{"formula": "non-crystalline InGaZnO4 formed by cooling at 270 kelvin per picosecond", "case": "In atom (bonded to 6 O at 2.03 to 2.39 Å), undefected host, quenched structure no. 1", "xc": "r²SCAN", "remark": "such values missed their lab check, which had only other elements; a learned potential made the glass", "quadrupole coupling C_Q of ¹¹⁵In [MHz]": -272, "field-gradient asymmetry η": 0.63}
{"formula": "non-crystalline In2O3", "case": "In atom (bonded to 6 O; 2.76 Å from the defect) at an O vacancy holding two H (charge +2; as one H on metal and a hydroxyl; the missing O was bonded to 4 In; nearest metals In at 1.9 Å, In at 2.2 Å, In at 2.3 Å, In at 2.5 Å and In at 3.7 Å)", "xc": "LAK on r2SCAN geometries", "remark": "such values missed their lab check, which had only other elements; a learned potential made the glass; the sign means little, as η is near 1", "quadrupole coupling C_Q of ¹¹⁵In [MHz]": -202}
{"formula": "amorphous 1:1:4 indium-gallium-zinc oxide", "case": "In atom (bonded to 5 O; to 6 O without the defect; 2.29 Å from the defect) at an O vacancy (charge 0; the missing O was bonded to 1 In and 3 Zn; nearest metals Zn at 1.5 Å, Zn at 1.7 Å, Zn at 1.8 Å, In at 2.3 Å and Zn at 3.3 Å)", "xc": "HSE06 on r2SCAN geometries", "remark": "such values missed their lab check, which had only other elements; a learned potential made the glass", "quadrupole coupling C_Q of ¹¹⁵In [MHz]": -413}
{"formula": "amorphous 4:1:1 indium-gallium-zinc oxide", "case": "In atom (bonded to 6 O at 2.09 to 2.40 Å), undefected host, quenched structure no. 4", "xc": "HSE06 on r2SCAN geometries", "remark": "such values missed their lab check, which had only other elements; a learned potential made the glass", "quadrupole coupling C_Q of ¹¹⁵In [MHz]": -222}
{"formula": "amorphous ternary oxide containing indium and gallium in a mole ratio of 1 to 1", "case": "In atom (bonded to 5 O at 2.03 to 2.41 Å), undefected host, quenched structure no. 3", "xc": "r2SCAN with semicore states", "remark": "such values missed their lab check, which had only other elements; a learned potential made the glass", "quadrupole coupling C_Q of ¹¹⁵In [MHz]": -335}
{"formula": "amorphous In-Ga-Zn oxide (In:Ga:Zn = 10:1:1)", "case": "In atom (bonded to 7 O; to 6 O without the defect; 3.61 Å from the defect) at interstitial H (charge +1; as a hydroxyl; nearest metals In at 2.6 Å, In at 2.7 Å, In at 2.8 Å, Ga at 3.0 Å and In at 3.2 Å)", "xc": "LAK on r2SCAN geometries", "remark": "such values missed their lab check, which had only other elements; a learned potential made the glass", "quadrupole coupling C_Q of ¹¹⁵In [MHz]": 147}
{"formula": "amorphous 2:1:1 indium-gallium-zinc oxide", "case": "In atom (bonded to 7 O at 2.14 to 2.61 Å), undefected host, quenched structure no. 2", "xc": "r²SCAN", "remark": "such values missed their lab check, which had only other elements; a learned potential made the glass", "quadrupole coupling C_Q of ¹¹⁵In [MHz]": -121, "field-gradient asymmetry η": 0.49}
{"formula": "amorphous In-Ga-Zn oxide (In:Ga:Zn = 4:2:3)", "case": "In atom (with a share of the trapped electrons; neighbours O at 2.09, 2.20, 2.20 and 2.33 Å; nearest metal In at 2.75 Å; 2.15 Å from the defect) at an O vacancy holding one H (charge -1; as H on metal; the missing O was bonded to 3 In; nearest metals In at 1.7 Å, In at 2.1 Å, In at 2.3 Å, Ga at 3.0 Å and Zn at 3.1 Å)", "xc": "r²SCAN", "remark": "such values missed their lab check, which had only other elements; a learned potential made the glass; it may ionize in a larger cell; metals trap two of the electrons, and in HSE06 such forms are almost never as stable as charge +1", "quadrupole coupling C_Q of ¹¹⁵In [MHz]": -212, "field-gradient asymmetry η": 0.42}
{"formula": "amorphous 1:2:1 indium-gallium-zinc oxide", "case": "In atom (bonded to 5 O; 2.91 Å from the defect) at interstitial H (charge +1; as a hydroxyl; nearest metals Ga at 2.5 Å, In at 2.7 Å, Zn at 2.7 Å, In at 2.9 Å and Ga at 2.9 Å)", "xc": "LAK on r2SCAN geometries", "remark": "such values missed their lab check, which had only other elements; a learned potential made the glass", "quadrupole coupling C_Q of ¹¹⁵In [MHz]": 170}
{"formula": "amorphous 5:1:3 indium-gallium-zinc oxide", "case": "In atom (neighbours O at 2.16, 2.18, 2.22, 2.23, 2.46 and 2.53 Å; H at 1.78 Å; nearest metal Zn at 2.97 Å; 1.78 Å from the defect) at interstitial H (charge -1; as H on metal; nearest metals In at 1.8 Å, In at 2.1 Å, Zn at 2.3 Å, In at 3.2 Å and In at 3.3 Å)", "xc": "LAK on r2SCAN geometries", "remark": "such values missed their lab check, which had only other elements; a learned potential made the glass; usually not the lowest form at this charge; includes a lasting rearrangement of the glass", "quadrupole coupling C_Q of ¹¹⁵In [MHz]": -267, "field-gradient asymmetry η": 0.83}
{"formula": "amorphous ternary oxide containing indium and zinc in a mole ratio of 1 to 2", "case": "In atom (bonded to 5 O; 3.16 Å from the defect) at an O vacancy holding one H (charge +1; as H on metal; the missing O was bonded to 1 In and 2 Zn; nearest metals Zn at 1.9 Å, In at 2.0 Å, Zn at 2.0 Å, In at 3.2 Å and Zn at 3.3 Å)", "xc": "HSE06 on r2SCAN geometries", "remark": "such values missed their lab check, which had only other elements; a learned potential made the glass", "quadrupole coupling C_Q of ¹¹⁵In [MHz]": 323}
{"formula": "amorphous In-Zn oxide (In:Zn = 1:3)", "case": "In atom (bonded to 4 O; to 5 O without the defect; 2.45 Å from the defect) at an O vacancy holding one H (charge +1; as H on metal; the missing O was bonded to 2 In and 2 Zn; nearest metals Zn at 1.8 Å, Zn at 2.3 Å, In at 2.5 Å, In at 2.6 Å and Zn at 2.8 Å)", "xc": "HSE06 on r2SCAN geometries", "remark": "such values missed their lab check, which had only other elements; a learned potential made the glass", "quadrupole coupling C_Q of ¹¹⁵In [MHz]": -160}
{"formula": "amorphous In-Ga oxide (In:Ga = 3:1)", "case": "In atom (bonded to 6 O; 2.70 Å from the defect) at interstitial H (charge +1; as a hydroxyl; nearest metals In at 2.5 Å, In at 2.7 Å, In at 2.7 Å, In at 2.9 Å and In at 3.0 Å)", "xc": "LAK on r2SCAN geometries", "remark": "such values missed their lab check, which had only other elements; a learned potential made the glass; includes a lasting rearrangement of the glass; the sign means little, as η is near 1", "quadrupole coupling C_Q of ¹¹⁵In [MHz]": -249}
{"formula": "amorphous 3:2:1 indium-gallium-zinc oxide", "case": "In atom (bonded to 5 O; 2.34 Å from the defect) at an O vacancy (charge +2; the missing O was bonded to 2 In and 1 Zn; nearest metals In at 2.3 Å, In at 2.6 Å, Zn at 2.8 Å, Ga at 2.9 Å and Ga at 3.4 Å)", "xc": "HSE06 on r2SCAN geometries", "remark": "such values missed their lab check, which had only other elements; a learned potential made the glass", "quadrupole coupling C_Q of ¹¹⁵In [MHz]": 224}
{"formula": "amorphous In-Ga oxide (In:Ga = 2:1)", "case": "In atom (bonded to 4 O at 2.04 to 2.07 Å), defect-free, quenched sample 1", "xc": "r2SCAN with semicore states", "remark": "such values missed their lab check, which had only other elements; a learned potential made the glass; the sign means little, as η is near 1", "quadrupole coupling C_Q of ¹¹⁵In [MHz]": 120}
{"formula": "amorphous 3:1:2 indium-gallium-zinc oxide", "case": "In atom (bonded to 5 O at 2.07 to 2.18 Å) (the lower in coupling of 2 such), undefected host, quenched structure no. 5", "xc": "r²SCAN", "remark": "such values missed their lab check, which had only other elements; a learned potential made the glass", "quadrupole coupling C_Q of ¹¹⁵In [MHz]": 153, "field-gradient asymmetry η": 0.26}
{"formula": "amorphous ternary oxide containing indium and zinc in a mole ratio of 2 to 1", "case": "In atom (bonded to 6 O at 2.06 to 2.51 Å), undefected host, quenched structure no. 1", "xc": "HSE06 on r2SCAN geometries", "remark": "such values missed their lab check, which had only other elements; a learned potential made the glass; the sign means little, as η is near 1", "quadrupole coupling C_Q of ¹¹⁵In [MHz]": 205}
{"formula": "amorphous In-Zn oxide (In:Zn = 1:1)", "case": "In atom (bonded to 5 O at 2.01 to 2.35 Å), defect-free, quenched sample 2", "xc": "LAK on r2SCAN geometries", "remark": "such values missed their lab check, which had only other elements; a learned potential made the glass; the sign means little, as η is near 1", "quadrupole coupling C_Q of ¹¹⁵In [MHz]": 231}
{"formula": "amorphous 5:1:6 indium-gallium-zinc oxide", "case": "In atom (bonded to 5 O; 2.94 Å from the defect) at interstitial H (charge -1; as a hydroxyl; nearest metals In at 2.2 Å, Zn at 2.4 Å, Zn at 2.5 Å, In at 2.5 Å and In at 2.9 Å)", "xc": "r²SCAN", "remark": "such values missed their lab check, which had only other elements; a learned potential made the glass; metals trap two of the electrons, and in HSE06 such forms are almost never as stable as charge +1; includes a lasting rearrangement of the glass", "quadrupole coupling C_Q of ¹¹⁵In [MHz]": -119, "field-gradient asymmetry η": 0.21}
{"formula": "amorphous In-Zn oxide (In:Zn = 5:1)", "case": "In atom (bonded to 5 O; 3.66 Å from the defect) at an O vacancy (charge 0; the missing O was bonded to 4 In; nearest metals In at 1.8 Å, In at 2.0 Å, In at 2.8 Å, In at 2.8 Å and In at 3.7 Å)", "xc": "LAK on r2SCAN geometries", "remark": "such values missed their lab check, which had only other elements; a learned potential made the glass; the structure isn't a minimum in HSE06; it may ionize in a larger cell; includes a lasting rearrangement of the glass", "quadrupole coupling C_Q of ¹¹⁵In [MHz]": -147}
{"formula": "amorphous 2:2:1 indium-gallium-zinc oxide", "case": "In atom (bonded to 5 O at 2.04 to 2.47 Å), undefected host, quenched structure no. 4", "xc": "HSE06 on r2SCAN geometries", "remark": "such values missed their lab check, which had only other elements; a learned potential made the glass", "quadrupole coupling C_Q of ¹¹⁵In [MHz]": -181}